Calculated properties

Formula & Symmetry & Method & Heat of formation [eV atom⁻¹] \\
\hline
Bi2FeO6 & Pnnm & DFT (r2SCAN) & -1.16 \\